Calculated properties

According to r2SCAN meta-GGA, BiGa2Ag3Se6 (C2/m, #12) has a crystallographic density D_x of 7.270 g/cm^3, a nearest-neighbor distance averaged over all atoms of 2.695 Å, a lattice parameter a of 6.772 Å, a b of 11.73 Å, a unit-cell parameter c of 6.970 Å and a cell angle beta (conventional cell) of 109.0 deg.
According to r2SCAN meta-GGA, SnNa2SeTe (P2_1/m, #11) has a crystallographic density D_x of 3.794 g/cm^3, a nearest-neighbor distance averaged over all atoms of 2.804 Å, a lattice parameter a of 8.500 Å, a b of 4.320 Å, a unit-cell parameter c of 9.134 Å and a cell angle beta (conventional cell) of 104.3 deg.
According to GGA-PBEsol, WSe3 (P4/mbm, #127) has a crystallographic density D_x of 4.945 g/cm^3, a nearest-neighbor distance averaged over all atoms of 2.297 Å, a lattice parameter a of 11.97 Å, a unit-cell parameter c of 3.943 Å and a Se-site bond distance averaged over the first neighbor shell of 2.842 Å.
At the r2SCAN meta-GGA level, Tl2CaPo4 (I4/mmm, #139) shows a crystallographic density D_x of 8.266 g/cm^3, a nearest-neighbor distance averaged over all atoms of 3.318 Å, a lattice parameter a of 8.869 Å, a unit-cell parameter c of 6.563 Å and an average distance from the Tl site to its 4 nearest neighbors of 3.410 Å.
At the r2SCAN meta-GGA level, B4NP2Sb (Pm) shows a crystallographic density D_x of 4.267 g/cm^3, a nearest-neighbor distance averaged over all atoms of 1.840 Å, a lattice parameter a of 5.557 Å, a b of 3.201 Å, a unit-cell parameter c of 5.602 Å and a cell angle beta (conventional cell) of 109.8 deg.
At the r2SCAN meta-GGA level, Au2CuZrTe4 (I-42m) shows a crystallographic density D_x of 7.225 g/cm^3, a nearest-neighbor distance averaged over all atoms of 2.638 Å, a lattice parameter a of 6.267 Å, a unit-cell parameter c of 12.39 Å and an average distance from the Zr site to its 4 nearest neighbors of 2.777 Å.
According to r2SCAN meta-GGA, NiAg2W3 (P4/mmm, #123) has a crystallographic density D_x of 15.09 g/cm^3, a nearest-neighbor distance averaged over all atoms of 2.649 Å, a lattice parameter a of 2.674 Å, a unit-cell parameter c of 12.71 Å and an average distance from the Ag site to its 12 nearest neighbors of 2.860 Å.
At the GGA-PBEsol level, Pt3Fe4 (I4/mmm, #139) shows a crystallographic density D_x of 14.55 g/cm^3, a nearest-neighbor distance averaged over all atoms of 2.624 Å, a lattice parameter a of 2.673 Å, a unit-cell parameter c of 25.83 Å and an average distance from the Pt site to its 8 nearest neighbors of 2.655 Å.